Crystal & System & Theory & Remark & E$_B$(Cu 2p3/2) (E$_F$ = 0, calibrated to one experimental line) [eV] & XPS chemical shift of Cu 2p3/2 from the substrate component [eV] \\
\hline
uncovered (111) face of copper & surface Cu atom (bonded to 9 Cu, and to N of the adsorbate; 0.2 Å above the adsorbate-free surface's top heavy atom) beside intact adsorbed NMe3, adsorption density 1.14 nm⁻² & PBEsol ΔSCF on r²SCAN+rVV10 geometries & its lab check passed, but had no case like this & 932.43 & -0.38 \\